Calculated properties

A silver-on-tin substitution in rutile O2Sn (P42/mnm) (charge -1, spin 1, about D2h symmetry, nucleus: Sn with 6 O at 2.02 to 2.08 Å, 3.72 Å from the atom with the most spin, mean of 4 alike) was studied in r2SCAN on HSE06 geometries (remark: the isotropic part lacks core polarization), where its a_iso(¹¹⁹Sn) equals -28.7 MHz and its ¹¹⁹Sn dipolar hyperfine coupling T (A∥ = a_iso + 2T) equals -2.78 MHz.

The reaction O-WCl4* + N2H4 → O-WCl3(NHNH2)* + HCl (co-reactant's ligand exchange; following O-H* + WCl5 → O-WCl4* + HCl; the grafted W is bonded to one O and one OH of the surface) on low-cristobalite SiO2(101) with 4.9 single silanol groups per square nanometre (surface supercell of 1.63 nm²) was studied in r2SCAN+rVV10 (remark: this method missed its lab check on barriers; the saddle may be that of another motion), where its energy barrier measured from the adsorbed state equals 1.33 eV and its ETS − E(separated reactants) equals -0.48 eV.